Simulation summary

When germanium substituting for aluminum (next to 8 Al and 4 Ga) in ordered Ga0.5Al0.5 (space group Pm) (1 out of 16) is calculated with GGA-PBEsol, the energy of substitution is 0.2 eV.